## the gas-phase ligand exchange MoO2I2 + SiH2Cl2 → MoO2ClI + SiH2ClI
r²SCAN-D4//ωB97X-D3(BJ) results
remark: not checked against measurements
activation enthalpy at 298 K (from separated reactants, singlet path): 107.3 kJ/mol

## cyclo[CCHCH2CHCHCHCHCH]* + * → cyclo[CCCH2CHCHCHCHCH]* + H* over Cu(111)
optB88-vdW//rev-vdW-DF2 results
remark: the same calculation in rev-vdW-DF2 missed its lab check
activation barrier from the adsorbed reactant: 1.15 eV

## cubic Y2O3 (Ia-3), interstitial Mg
DD-RSH-CAM results
remark: a lower state may be missing; the host's gap may be too wide; this method missed its lab check
transition level above valence band (+2/+1): 5.77 eV
transition level below conduction band (+2/+1): 1.31 eV
transition level above valence band (+1/0): 6.05 eV
transition level below conduction band (+1/0): 1.03 eV

## gas-phase reaction [ZrPh4]2 → 2 ZrPh4
r²SCAN-D4//PBE0-D3(BJ) results
remark: not checked against measurements
dissociation enthalpy at 298 K: 72.6 kJ/mol

## ferroelectric LiNbO3 (R3c), P on Nb's site
DD-RSH-CAM results
transition level above valence band (+4/+2): 2.56 eV
transition level below conduction band (+4/+2): 3.74 eV
transition level above valence band (+2/0): 2.66 eV
transition level below conduction band (+2/0): 3.63 eV

## Co diffusion along the Σ5 (210)[001] symmetric tilt grain boundary in bcc Nb
r²SCAN results
remark: this method missed its lab check
segregation energy from its most stable site in bulk Nb (negative if bound): -0.61 eV

## anatase polymorph of TiO2 with substitution of 1 Ti by Nd and 1 O by F in every 8 formula units, configuration: lowest energy found, stress: zero, space group: Cm, axes: ideal anatase with a ≤ b
LDA results
remark: not checked against measurements; the cell is polar, so this may be a frozen ferroelectric's response; includes local shifts around the defects
ionic polarization from formal charges: 6.9 μC/cm²

## the gas-phase oxidative addition Rh(C2H4)2(acac) + NH3 → RhH(C2H4)2(acac)(NH2), acac: acetylacetonate
r²SCAN-D4//ωB97X-D3(BJ) results
remark: the same calculation in ωB97M-V missed its lab check on activation energies
activation enthalpy at 298 K (from separated reactants, singlet path): 139.7 kJ/mol

## a shorted capacitor of tetragonal (P4mm) BaTiO3 (001) between RuO2-ended SrRuO3(001) electrodes, 17 cation planes thick, ending in BaO, at -3% biaxial strain, cubic perovskite SrRuO3 strained to fit the film, abrupt single-domain model
RPBE on r²SCAN+rVV10 geometries results
remark: not checked against measurements; sensitive to the k-mesh; sensitive to spin; carriers spilled into the film in r2SCAN+rVV10, so barriers and fields reflect a pinned band edge, not the interface
out-of-plane electric field in the film (negative if it opposes the polarization): -3.9 MV/cm

## Ir (Fm-3m), in tension along [110], other stresses relaxed
r²SCAN results
Young's modulus (at small strain): 614 GPa

## β-gallia, Si-for-Ga substitution, tetrahedral gallium position, defect charge +1
r²SCAN results
on-site force constant of Si (softest direction): 37.0 eV/Å²
on-site force constant of Si (intermediate direction): 42.4 eV/Å²
on-site force constant of Si (stiffest direction): 43.8 eV/Å²

## a-TiO2 (4.1 OH/nm²), reaction [C4H9S]* + HfCl4 → Cl* + [C4H9S]HfCl3 at a full inhibitor layer of butanethiol (bound by BuSH + OH* → C4H9S* + H2O; 2.7 per nm²), 1.46 nm² supercell
ωB97M-V//r²SCAN+rVV10 results
remark: not checked against measurements; one patch of a glass that a learned potential made
reaction energy (from the separated reactants to the separated products): 0.57 eV

## amorphous InGaZnO_x (In/Ga/Zn molar ratio 2/2/1), O atom (bonded to 2 In, 1 Ga and 1 Zn; 3.61 Å from the defect) at interstitial H (charge -1; as a hydroxyl; nearest metals Zn at 2.3 Å, Zn at 2.4 Å, Ga at 2.7 Å, Zn at 2.7 Å and Ga at 2.7 Å)
LAK on r²SCAN geometries results
remark: such values missed their lab check; a learned potential made the glass; the structure isn't a minimum in HSE06; metals trap two of the electrons, and in HSE06 such forms are almost never as stable as charge +1
quadrupole coupling C_Q of ¹⁷O: -1.74 MHz

## CH4 adsorbed on the Si-terminated TiSi(210) surface (b < c < a)
optB88-vdW//rev-vdW-DF2 results
remark: the same calculation in rev-vdW-DF2 missed its lab check on binding energies
harmonic free energy of adsorption at 10 Pa (200 °C): 0.70 eV
harmonic free energy of adsorption at 10 Pa (300 °C): 0.89 eV
harmonic free energy of adsorption at 10 Pa (400 °C): 1.07 eV

## reaction Rh(acac)(CO)2* → Rh(CO)2* + acac* on Rh(111) precovered with 23.5 B per nm², 1.57 nm² cell, acac: acetylacetonate
r²SCAN+rVV10//rev-vdW-DF2 results
remark: the same calculation in rev-vdW-DF2 missed its lab check on clean surfaces' barriers; the layer has a lower arrangement that the search missed; the saddle has no imaginary mode on a rigid slab; the surface itself rearranges; the search may have missed a lower arrangement of the layer; the slab's lower magnetic state isn't used; it binds differently on the clean surface
energy of the transition state less that on the clean surface, both relative to the gas: 1.29 eV

## hydrogen-terminated Si(001) 2×1 surface, band of the bend of GeH bonded to three Si (2 modes per cell) at the reacting site after the step H* + H* → H2(g) (with one atom from each of two neighbouring top atoms that aren't dimerised (SiH-H and GeH-H); each site atom also has an outer H), cell area 2.4 nm²
rev-vdW-DF2 results
remark: the product may have lower forms
harmonic wavenumber (intensity-weighted mean): 541 cm-1

## the reaction Ni(dmap)2(g) + 2/3 Si3H8(g) → NiSi2(s) + 2 CH3N(CH3)CH2C(CH3)O(g) + 11/3 H2(g), dmap: 1-dimethylamino-2-propoxide
r²SCAN+rVV10//rev-vdW-DF2 results
remark: this method missed its lab check, putting depositions too far uphill
electronic reaction energy: -0.16 eV
reaction free energy with each gas at 1 bar (200 °C): -3.37 eV
reaction free energy with each gas at 1 bar (300 °C): -3.95 eV
reaction free energy with each gas at 1 bar (400 °C): -4.53 eV

## a-InGaZnO4 (6.9 OH/nm²), Cl atom (bonded to Si; Cl-Si 2.14 Å; one of 2 alike) of intact adsorbed SiHCl3, coverage 0.86 × 10¹⁴ cm⁻²
HSE06 ΔSCF on r²SCAN+rVV10 geometries results
remark: not checked against measurements; one small patch, and a learned potential made the glass; the surface is metastable, as it has a lower form; at best metastable, as a reacted form is lower; a bond of the surface opens
core-level Cl 2p3/2 binding-energy shift (relative to Cl bonded to Si in gaseous SiHCl3): -2.61 eV

## amorphous Zr2Al2O7 network, reaction Al-O + NH3 → Al-NH2 + H-O of one molecule with one Al-O bond, at one 1.78 Å bond picked as typical, with the attacked Al bonded to 5 O, and the leaving O to 2 Al and 1 Zr at angles of 95° and 136° to the bond, with the molecule beside it, before it reacts
r²SCAN+rVV10 results
remark: a learned potential made the glass; other bonds change too
Bader charge of the attacked Al: 2.47 e
Bader charge of the leaving O: -1.59 e
Bader charge of the molecule's N: -1.51 e
Bader charge of the transferred H: 0.50 e

## polar o-phase ZrO2 (Pca2_1) doped with Y on 6.25% of cation sites, with 1.56% of the O sites vacant for charge compensation and a further 3.12% vacant uncompensated, zero external stress, random alloy modelled by one Zr30Y2O61 SQS
r²SCAN results
remark: not checked against measurements
lattice constant a: 5.283 Å
lattice constant b: 5.083 Å
lattice constant c: 5.114 Å

## Zr (zirconium) (P63/mmc), H at an interstitial site, alternative low-energy site, H coordinated by 6 Zr, 2.27 Å from the nearest ideal Zr position
RPBE on rescaled r²SCAN geometries results
remark: not checked against measurements
relative energy (above r2SCAN's most stable site, which has H next to 4 Zr; without zero-point energy): 0.08 eV

## H2O2 + Y(OH)2(OYF2(H2O))(H2O) = YF2(OOH)(H2O) + Y(OH)3(H2O) (aqueous, left to right), non-ionized species at 1 mol·L⁻¹ in pure water, solvent not modeled explicitly
ωB97M-V/C-PCM//B3LYP-D4 results
remark: checked against only a few measurements
Gibbs energy of reaction at 25 °C: 26.5 kJ/mol

## elementary step Al(CH3CH(CH2)CH3)2* + RuCl4* → Al(CH3CH(CH2)CH3)2Cl* + RuCl3* over RuAl(100) with Al termination
rev-vdW-DF2 results
remark: the barrier may be too low, as DFT didn't follow the whole path
Ru-Cl distance in the transition state (breaking bond): 2.79 Å
Al-Cl distance in the transition state (forming bond): 2.72 Å
magnitude of the transition state's imaginary frequency (rigid slab): 109 cm-1
net Bader charge on the adsorbate in the transition state: -2.72 e
zero-point correction to the forward barrier: 0.01 eV

## gaseous Mo(iPrCp)2, name: bis(isopropylcyclopentadienyl)molybdenum
ωB97M-V//ωB97X-D3(BJ) results
remark: the singlet is spin-contaminated, so the true gap is probably about twice this
electronic energy of the singlet relative to the triplet: 0.23 eV